amorphous InGaZnO4, O atom (bonded to 1 In, 1 Ga and 1 Zn; 1.81 Å from the defect) at an O vacancy (charge +2; the missing O was bonded to 2 In, 1 Ga and 1 Zn; nearest metals Ga at 2.1 Å, In at 2.4 Å, Zn at 2.6 Å, In at 2.8 Å and Zn at 3.2 Å) by HSE06 on r2SCAN geometries (remark: such values missed their lab check; a learned potential made the glass; includes a lasting rearrangement of the glass) -> quadrupole coupling C_Q of ¹⁷O 4.42 MHz